HSE06 predicts that the (101) face of tetragonal barium nickel oxide (Ba3Ni2O6) [I4/mmm] (11.4 Å thick layer) has an IP of 5.07 eV.

HISS gives a (010) surface slab of calcium lead telluride (CaPb2Te3) (~10 Å thick) an IP of 4.87 eV.

HSE06 predicts that the (010) surface of BeZn3SeTe3 [Cm] (10.3 Å film) has an IP of 5.84 eV.

HSE06@PBE gives the (111) face of cubic Mg2Si (14.6 Å thick layer) an IP of 3.52 eV.

HISS gives a two-dimensional structure of trigonal magnesium gallium sulfide (Mg2Ga2S5) [P-3m1] (layer count 2) an IP of 6.48 eV.

PBEsol gives the (11-20) face of rhombohedral magnesium lanthanum hafnium oxide (MgLa2HfO6) [R-3] (11.4 Å thick layer) an IP of 5.87 eV.

PBEsol gives the (100) face of orthorhombic barium zinc oxide (BaZnO2) [Pna21] (6.3 Å thick layer) an IP of 3.28 eV.

r²SCAN gives the (110) face of tetragonal Ga2GeSe [I-42d] (8.1 Å thick layer) an IP of 5.03 eV.

PBEsol predicts that the (010) face of monoclinic Cu2SeSnTe3Zn [Cm] (12.7 Å thick layer) has an IP of 4.72 eV.

HSEsol predicts that the (100) face of tetragonal AgO4PZn [I-4] (7.7 Å thick layer) has an IP of 8.02 eV.

LDA gives the (010) face of orthorhombic MgSe4TeZn4 [Imm2] (8.2 Å thick layer) an IP of 5.72 eV.

SG4 predicts that the (110) face of orthorhombic HNSr [Pnma] (10.4 Å thick layer) has an IP of 2.82 eV.

PBEsol gives the (100) face of tetragonal cesium lithium cadmium telluride (CsLiCdTe2) [I-4m2] (4.6 Å thick layer) an IP of 4.61 eV.

r²SCAN gives the (110) face of orthorhombic Ag2MgSe4Te [Imma] (5.6 Å thick layer) an IP of 5.10 eV.

HSE06 gives a (010) surface slab of cadmium mercury telluride (Cd2HgTe3) (≈14-Å-thick layer, film plane {110} in the underlying cubic frame, outermost Te exchanged for Se) an IP of 5.65 eV.

PBEsol gives the (100) face of tetragonal AcBrO [P4/nmm] (8.5 Å thick layer) an IP of 5.50 eV.

HISS gives the (010) face of triclinic As4B2GaIn [P1] (9.2 Å thick layer) an IP of 5.58 eV.

r2SCAN+rVV10 gives the (010) face of monoclinic ordered Sn0.2Ge0.8Te [Cm] (8.4 Å thick layer) an IP of 4.66 eV.

PBEsol+D3 gives the (010) face of monoclinic BaCF [C2/m] (4.3 Å thick layer) an IP of 4.04 eV.

WC predicts that the (100) face of orthorhombic beryllium cadmium selenide (BeCdSe2) [Pmn21] (11.7 Å thick layer) has an IP of 5.85 eV.

rev-vdW-DF2 predicts that a two-dimensional structure of monoclinic SSb2Te2 [P2/m] (layer count 3) has an IP of 5.14 eV.

HSE06 predicts that the (100) face of tetragonal ordered RbCl0.8I0.2 [I4/mmm] (9.6 Å thick layer) has an IP of 5.34 eV.

vdW-DF2 gives the (001) surface of NaInSi2O6 [C2/c] (10.3 Å film) an IP of 5.91 eV.

PBEsol predicts that the (010) surface of HgGa2Se2 [C2/m] (5.6 Å film) has an IP of 5.18 eV.